DFT results

MAX-phase CGaMo2; TPSS; mean atomic volume 13.2 Å³/atom
In6LuO2Sc (#225); HSEsol; mean atomic volume 20.6 Å³/atom
C6Nb3Ta2W (#156); MACE-MPA-0 (machine-learned potential); mean atomic volume 11.2 Å³/atom
Cd2MgO8Zn5 (#156); PET-OMat-S+D3(BJ) (machine-learned potential); mean atomic volume 13.1 Å³/atom